Computed values

At the r2SCAN+rVV10 level, rhombohedral CsRhSe2 (R-3m) shows a net magnetic moment μ of 0.00 μB per atom.
At the r2SCAN+rVV10 level, ScCr2Ga (I4/mmm) shows a net magnetic moment μ of 0.00 μB per atom.